Calculated properties

[r2SCAN+rVV10] C₁₆H₂₀INO₂ (space group P1̄, #2): mean electron effective mass = 30.00 electron masses
[r²SCAN] BaO₈P₂Zn₂ (space group R3̄, #148): mean electron effective mass = 0.48 electron masses
[r2SCAN+rVV10] Ag₂Cl₂ITl (space group P2₁/m, #11): mean electron effective mass = 0.59 electron masses
[r2SCAN+U+rVV10] manganese trichloride (MnCl₃) (space group C2/c, #15): mean electron effective mass = 9.30 electron masses
[r²SCAN] Ca₅Cu₂N₄ (space group P4/ncc, #130): mean electron effective mass = 1.00 electron masses
[r2SCAN+rVV10] C2H4N8O2Rb2 (space group P21/c): mean electron effective mass = 6.30 electron masses
[r2SCAN+U+rVV10] Cl₆KTi₂ (space group C2/m, #12): mean electron effective mass = 5.40 electron masses
[r2SCAN+rVV10] C₂H₁₈N₈O₈P₂ (space group P1̄, #2): mean electron effective mass = 0.82 electron masses
[r2SCAN+U] FeO₆SbTi (space group P3̄1c, #163): mean electron effective mass = 4.50 electron masses
[r²SCAN] Li₃O₈PtRh₃ (space group R3̄m, #166): mean electron effective mass = 1.20 electron masses
[r²SCAN] Ag2In2GeO6 (space group C2/m): mean electron effective mass = 0.40 electron masses
[r²SCAN] Hf₂N₂O (space group P1, #1): mean electron effective mass = 0.67 electron masses